Calculated properties

ordered CdS0.25Se0.5Te0.25 (#115) was studied in MACE-MPA-0+D3(BJ) (machine-learned potential), where its VRH shear modulus G equals 12.29 GPa, its Young's modulus (Voigt–Reuss–Hill average) equals 33.87 GPa, its elastic constant C11 equals 67.28 GPa, its elastic constant C12 equals 29.63 GPa, its elastic constant C13 equals 42.08 GPa and its elastic constant C33 equals 53.32 GPa.
MnFePt2Ni4 intermetallic (#25) was studied in CHGNet 0.3.0 (machine-learned potential), where its atomic volume equals 12.4 Å3/atom.
V10Ru intermetallic (#12) (+2% equibiaxial strain in (001), other strain components zero) was studied in r²SCAN, where its mean nearest-neighbour distance equals 2.543 Å, its shortest V–neighbor distance in the first coordination shell equals 2.490 Å and its first-shell V bond distance (max.) equals 2.662 Å.
VPtSe3Te (C2/m) was studied in rev-vdW-DF2, where its D(E) averaged from about 0.4 eV below to about 0.4 eV above E_F equals 0.573 states/eV per atom, its near-E_F spin polarization equals 46.31 % and its max. atomic spin moment m_s equals 1.349 μB.